Calculated properties

Formula	Symmetry	Case	Theory	Remark	Result
GaCuP2Se6	P-31c	-	rMS-RPBEl	doubtful: it includes the strain energy of another functional's geometry	heat of formation -0.1 eV atom⁻¹
BiGaZn2O6	R3	-	DFT-HSE06	doubtful	hole eff. mass (directional harmonic avg.) 2.336 m_e
LiH3N3C3Se3Cl	R3m	-	DFT-HSE06	-	calculated energy gap 2.1 eV
NiRu3	I4/mmm	under 2 GPa pressure	DFT-PBEsol	-	calculated energy gap 0.0 eV